DFT results

r2SCAN+rVV10//rev-vdW-DF2 predicts that the reaction CH3OH* → CH3* + OH* on Ru(0001) precovered with 1.3 dmpd per nm² (1.59 nm² cell, dmpd: 2,4-dimethylpentadienyl) (remark: the same calculation in rev-vdW-DF2 missed its lab check on clean surfaces' barriers; a structure isn't fully relaxed; the clean surface's cell may differ in width) has an energy of the transition state less that on the clean surface, both relative to the gas of -0.17 eV.